Formula & System & Functional & Remark & Result \\
\hline
C₂H₆ on the fully Si–OH terminated 4H-SiC(0001) surface & 1.02 intact molecules per nm² & r2SCAN+rVV10 & an idealized termination & adsorbate net charge from Bader analysis 0.00 e; shift in the local vacuum level above the surface upon adsorption -0.01 eV \\
bare α-Al2O3(0001) & reaction Al* + H(Me2amd)(g) → Al(Me2amd)* + H* (on O) (Me2amd = N,N'-dimethylacetamidinate) at a top Al atom (originally bonded to 3 O), 1.37 nm² cell & rev-vdW-DF2//r2SCAN+rVV10 & not checked against measurements; a state may be metastable & reaction energy ΔE for taking up the ligand -2.29 eV \\